Calculated properties

GaN (P63mc, #186), (10-10) cleavage with O occupying interstitial sites on the fracture plane, wurtzite-type, 1 O per 4 planar primitive cells (1.51 at./nm²), electrically neutral cell, fracture through the 1.84 Å gap between atomic planes, Ga and N in the outermost layer of each face by PBEsol on rescaled r²SCAN geometries (remark: not checked against measurements) -> change in work of separation per O solute atom vs. the undoped crystal, without surface relaxation -1.57 eV, critical stress σc for rigid cleavage, estimated at the r²SCAN peak-stress opening 33.6 GPa, relative change in cohesive strength vs. the pure crystal (estimated at the r2SCAN peak-stress separation) -6.9 %